Computed values

Crystal, Functional, Remark, Result
"Ru/Ru(101̄0), single adatom", DFT-PBEsol, the same calculation in r2SCAN+rVV10 missed its lab check on barriers; functionals disagree on its spin, hopping diffusion barrier in the easiest direction 0.540 eV; hopping diffusion barrier in the second easiest direction 1.302 eV; barrier for exchange with a surface atom 1.905 eV
isolated Ru adatom on one Pd layer pseudomorphic with W(110), r²SCAN+rVV10, not checked against measurements; the added element's arrangement is assumed, hopping diffusion barrier in the easiest direction 0.401 eV
isolated Mo adatom on Cu(100) with 25% Ag in the top layer, DFT-PBEsol, "not checked against measurements; the adatom is metastable, as it's lower once it enters or rearranges the surface; the added element's arrangement is assumed", hopping diffusion barrier in the easiest direction 0.544 eV; barrier for exchange with a surface atom 0.442 eV
isolated W adatom on Ta(110) with 25% Si in the top layer, RPBE, "not checked against measurements; the adatom is metastable, as it's lower once it enters or rearranges the surface; the added element's arrangement is assumed", hopping diffusion barrier in the easiest direction 1.643 eV